First-principles data

Crystal; System; Theory; Remark; Initial-state chemical shift of the Zn 1s binding energy from its mean in the defect-free film [eV]; Initial-state chemical shift of the Zn 1s XPS binding energy from the same atom's defect-free value [eV]
non-crystalline InGaZnO4; "Zn atom (bonded to 3 O; to 4 O without the defect; 2.68 Å from the defect) at interstitial H (charge -1; as a hydroxyl; nearest metals Ga at 2.4 Å, Zn at 2.7 Å, In at 2.7 Å, Ga at 2.9 Å and Ga at 3.0 Å)"; r²SCAN; "not checked against measurements; a learned potential made the glass; metals trap two of the electrons, and in HSE06 such forms are almost never as stable as charge +1; includes a lasting rearrangement of the glass; without the cell's charged background, about 0.2 eV higher per unit of positive charge; with the core hole its sign may differ"; 1.13; 0.39